DFT results

## B substituting for Si at the coincidence interface of Si-terminated NiSi2(111) with Ti-terminated TiN(111), one solute atom per 0.88 nm², with TiN strained -2.8% and -2.8% to fit a 7:12 surface-cell match at 10.9° rotation
r2SCAN results
remark: not checked against measurements; an idealized interface, with no sites tried inside the TiN; the conductor would break within itself first
free-surface segregation energy from a substitutional site in bulk NiSi2 (negative if bound) (solute on the NiSi2 fracture surface): -0.26 eV

## Ir_3 supported on hydroxylated α-Al$_{2}$O$_{3}$ (0001) with 15.3 bridging OH/nm², lowest-energy non-flat-lying structure
r²SCAN+rVV10 results
shortest Ir-Ir distance within the cluster: 2.32 Å
shortest distance to a surface H atom: 2.16 Å
net Bader charge on the cluster: -0.07 e
net Hirshfeld spin moment on the cluster: 4.9 μB
adhesion energy against the free cluster frozen in this shape (positive if bound): 3.02 eV

## Ru-Zn compound RuZn$_{3}$ (I4/mmm)
rev-vdW-DF2 results
remark: not checked against measurements
harmonic free energy of formation at 200 °C: -0.104 eV/atom
harmonic free energy of formation at 300 °C: -0.099 eV/atom
harmonic free energy of formation at 400 °C: -0.095 eV/atom

## two H at a single O vacancy site in amorphous Ga Zn oxide with Ga and Zn in the atomic ratio 1:5
DD-PBE0 results
remark: a learned potential made the glass; not checked against measurements
standard deviation over sites of the transition level (+2/0): 0.37 eV
standard deviation over sites of the transition level (+2/0, after any downhill hop at each charge): 0.37 eV

## isolated GaN(11$\bar{2}$0) slab of 8 cation planes built from the P6_3mc wurtzite phase, adsorbate-free
r²SCAN+rVV10 results
remark: not checked against measurements
surface stress along the cell's 5.19 Å edge (positive if tensile): -0.81 N/m
surface stress perpendicular to the cell's 5.19 Å edge (positive if tensile): -0.72 N/m
magnitude of the shear surface stress along the cell's 5.19 Å edge: 0.00 N/m

## dissociative electron capture by gaseous SiH$_{2}$Br$_{2}$ to give SiHBr$_{2}$ + H⁻
r²SCAN-D4//ωB97X-D3(BJ) results
remark: not checked against measurements
thermochemical threshold energy at 0 K: 2.90 eV

## acid ionization [WO(C$_{2}$O$_{4}$)(OH)$_{2}$(H$_{2}$O)](aq) ⇌ H⁺(aq) + [WO$_{2}$(C$_{2}$O$_{4}$)(OH)(H$_{2}$O)]⁻(aq), ligand, in any protonation state: oxalate
r²SCAN-D4/SMD//B3LYP-D4 with no outer waters and a literature proton hydration energy results
remark: the same calculation in ωB97M-V/SMD missed its lab check; the method's mean absolute error on like measurements is 4.0 log units
pKa at 25 °C: -4.2

## GeSi$_{3}$ (P$\bar{4}$m2), $\mathrm{Zn_{i}}$ center, chemically ordered alloy
DD-RSH-CAM results
remark: a further charge may be stable; a charge may not be stable; a lower state may be missing; this method missed its lab check
highest stable charge: 2 e

## formation of cyclo[CH$_{2}$CH$_{2}$CH$_{2}$CH$_{2}$CH]* and H* from cyclo[CH$_{2}$CH$_{2}$CH$_{2}$CH$_{2}$CH$_{2}$]* on the CoSi(100) facet with Co/Si termination
harmonic transition-state theory on r²SCAN+rVV10//rev-vdW-DF2 results
remark: the same calculation in rev-vdW-DF2 missed its lab check on barriers; the slab's lower magnetic state isn't used
log10 of the forward rate constant in s⁻¹ (200 °C): 5.7
log10 of the forward rate constant in s⁻¹ (300 °C): 6.9
log10 of the forward rate constant in s⁻¹ (400 °C): 7.6
log10 of the backward rate constant in s⁻¹ (300 °C, per site at unit coverages): 7.6
log10 of the reaction probability per collision from the gas (300 °C): -3.2

## c-elemental silicon, $\mathrm{Au_{Si}}$–$\mathrm{F_{i}}$ pair, charge 0, spin 1, about Cs symmetry, nucleus: Si with 4 Si at 2.34 to 2.36 Å, 3.73 Å from the atom with the most spin, mean of 2 alike
PBEsol on HSE06 geometries results
remark: the ground state is unsure; the isotropic part lacks core polarization
isotropic ²⁹Si hyperfine coupling a: -12.7 MHz
axial ²⁹Si hyperfine coupling b (A∥ = a + 2b): -2.33 MHz

## amorphous oxide with a metal composition of In:Ga:Zn = 1:1:4, Zn atom (neighbours O at 1.94, 1.97 and 2.03 Å; H at 1.67 Å; nearest metal Zn at 2.78 Å; 1.67 Å from the defect) at an O vacancy holding two H (charge +2; as one H on metal and a hydroxyl; the missing O was bonded to 4 Zn; nearest metals Zn at 2.0 Å, Zn at 2.3 Å, Zn at 2.3 Å, Zn at 2.3 Å and Zn at 3.5 Å)
r2SCAN results
remark: such values missed their lab check; a learned potential made the glass; the sign means little, as η is near 1
quadrupole coupling C_Q of ⁶⁷Zn: 15.4 MHz
field-gradient asymmetry η: 0.83

## amorphous In-Ga-Zn oxide (In:Ga:Zn = 3:1:2), O atom (of a hydroxyl; neighbours Zn at 2.00 Å (which has 4 O), In at 2.10 Å (5 O), Zn at 2.47 Å (4 O); H at 0.978 Å; 0.98 Å from the defect) at interstitial H (charge -1; as a hydroxyl; nearest metals In at 2.4 Å, In at 2.5 Å, Ga at 2.6 Å, Zn at 2.7 Å and Zn at 2.8 Å)
r²SCAN ΔSCF results
remark: a learned potential made the glass; metals trap two of the electrons, and in HSE06 such forms are almost never as stable as charge +1; without the cell's charged background, about 0.2 eV higher per unit of positive charge
core-level O 1s binding-energy shift (relative to its element's mean in the defect-free film): 0.79 eV

## methylated amorphous SiO$_{2}$ with 2.8 Si-CH$_{3}$/nm² and 1.4 OH/nm² (model of SiOCH), reaction CF3COOH → O2CCF3* + H* (opening one of the surface's Si-O bonds), simulation cell cross-section 1.45 nm²
HSE06-D3(BJ)//r²SCAN+rVV10 results
remark: not checked against measurements; one patch of a glass that a learned potential made; the slab may have a lower form
reaction energy (from the separated reactants to the adsorbed products): 0.17 eV

## interstitial oxygen in amorphous indium gallium oxide (In:Ga = 1:1), site forming a peroxide in charge state 0, one O bonded to Ga (1.90 Å) and two In (2.18 and 2.53 Å), the other to two In (2.13 and 2.43 Å)
DD-PBE0 results
remark: a learned potential made the glass; not checked against measurements, and a related check on crystals missed; a single hole may be bound too weakly; one site in one model
effective correlation energy U: -0.43 eV

## gaseous Fe(NO), name: nitrosyliron
ωB97M-V without VV10//ωB97X-D3(BJ) results
remark: a ground state's spin is unsure; spin-contaminated
dipole moment: 0.87 D

## Al (Fm-3m), Cr on Al's site at the 1/2⟨110⟩ edge dislocation, Burgers vector 1/2⟨110⟩, line along ⟨112⟩, glide plane (111), one defect per 9.8 Å of line
PBEsol results
distance from Cr to its nearest atom (in the bulk): 2.75 Å
Löwdin charge of Cr (in the bulk): 0.50 e
Hirshfeld moment of Cr (in the bulk): 1.40 μB

## polar orthorhombic (Pca21) Hf$_{0.5}$Zr$_{0.5}$O$_{2}$ with In on 18.8% of the cation sites and compensating vacancies on 4.69% of the O sites, mechanically free, single Hf$_{13}$Zr$_{13}$In$_{6}$O$_{61}$ SQS, monodomain, long axis as 1, polarization as 3, sign of P taken from the fluorite reference
HSE06 results
remark: not checked against measurements; the polar phase is strongly distorted; a more distorted form of the stress-free polar phase is lower
piezoelectric constant e33: -0.51 C/m²
piezoelectric constant e31: -0.67 C/m²
piezoelectric constant e32: -0.94 C/m²
piezoelectric constant e15: -0.06 C/m²
piezoelectric constant e24: 0.36 C/m²

## a-InGaZnO$_{4}$ cooled at a rate of 270 × 10¹² K/s, O atom (bonded to 1 In, 1 Ga and 1 Zn at 1.87 to 2.14 Å), sample 8, generated by quenching, no defect introduced
HSE06 on r²SCAN geometries results
remark: such values missed their lab check; a learned potential made the glass
quadrupole coupling C_Q of ¹⁷O: 5.52 MHz

## bare (100)-oriented germanium surface with asymmetric dimers in a primitive (2×2) pattern, Cl atom (in CH3AlCl; bonded to Al) of reacted AlMe2Cl (split into CH3AlCl (on Ge) and CH3 (on Ge)), adsorbed at a surface density of 0.78 × 10¹⁴ per cm²
r²SCAN ΔSCF on r²SCAN+rVV10 geometries results
remark: not checked against measurements; other products may be lower
core-level Cl 2p3/2 binding-energy shift (relative to Cl bonded to Al in gaseous AlMe2Cl): -2.09 eV
initial-state part of the Cl 2p3/2 shift (relative to Cl bonded to Al in gaseous AlMe2Cl): -0.24 eV
final-state (screening) part of the Cl 2p3/2 shift (relative to Cl bonded to Al in gaseous AlMe2Cl): -1.85 eV

## bixbyite In2O3 (Ia-3), Zn on In's site next to a vacancy of In, charge -1, spin 1/2, on the In site with 6 O at a mean 2.18 Å and the In site with 6 O at a mean 2.19 Å, about C1 symmetry, nucleus: In with 5 O at 2.09 to 2.20 Å, 3.36 Å from the atom with the most spin
HSE06 results
remark: the isotropic part lacks core polarization
principal ¹¹⁵In hyperfine value (smallest in size): -27.4 MHz
principal ¹¹⁵In hyperfine value (middle in size): -31.6 MHz
principal ¹¹⁵In hyperfine value (largest in size): -32.7 MHz

## F atom loss from gas-phase IrOF$_{3}$⁻ to give IrOF$_{2}$⁻
ωB97M-V//ωB97X-D3(BJ) results
remark: not checked against measurements; a ground state's spin is unsure
dissociation energy at 0 K: 4.06 eV

## surface reaction SiH$_{2}$CH$_{2}$CHCH$_{2}$* → SiHCH$_{2}$CHCH$_{2}$* + H* on the Si-terminated IrSi(011) surface (axes b < a < c)
rev-vdW-DF2 results
Si-H distance in the transition state (breaking bond): 2.53 Å
magnitude of the transition state's imaginary frequency (rigid slab): 311 cm-1
net Bader charge on the adsorbate in the transition state: 0.02 e
zero-point correction to the forward barrier: -0.06 eV

## the reaction cyclo[C(C)CHCHCHCH]* + O* → cyclo[C(C)CCHCHCH]* + OH* on Rh(211)
optB88-vdW//rev-vdW-DF2 results
remark: not checked against measurements
reaction energy (each species adsorbed separately): 0.28 eV

## AlMeCl2 adsorbed on bare Co(0001), coverage 1.19 per nm², reacted: split into AlCH3 (on Co) and 2 × Cl (on Co), 2 Al-Cl bonds opened
vdW-DF2 results
remark: the same calculation in r2SCAN+rVV10 missed its lab check; counts from the monomer, though the vapour can be largely dimers
reactive adsorption energy from the gas (negative if exothermic): -0.89 eV